Computed values

- C14H10Br2HgN4S2 in C2/c, no. 15: r²SCAN+rVV10 H 1s PDOS per atom integrated over occupied states 0.7, occupied H 1s band centre relative to the VBM -6.19 eV, S 3p PDOS per atom integrated over occupied states 3.9, occupied S 3p band centre relative to the VBM -3.12 eV, Br 4p PDOS per atom integrated over occupied states 5.6, occupied Br 4p band centre relative to the VBM -1.16 eV
- C10H20N6NiO8S2 in P-1, no. 2: r²SCAN+rVV10 Ni 3d PDOS per atom integrated over occupied states 8.7, occupied Ni 3d band centre relative to the VBM -1.22 eV, C 2p PDOS per atom integrated over occupied states 2.2, occupied C 2p band centre relative to the VBM -6.10 eV, O 2p PDOS per atom integrated over occupied states 4.7, occupied O 2p band centre relative to the VBM -4.47 eV